Compound; System; Method; Remark; Nearest-neighbour distance from Ir [Å]
Ir interstitial in a-Y2Si2O7; defect charge +3, energetically preferred site of each cell, arithmetic mean over cells; DFT (r2SCAN); "this method missed its lab check; a learned potential made the glass"; 2.02
Ir interstitial in a-Zn2SiO4; defect charge +2, energetically preferred site of each cell, arithmetic mean over cells; DFT (r2SCAN); "this method missed its lab check; a learned potential made the glass"; 1.94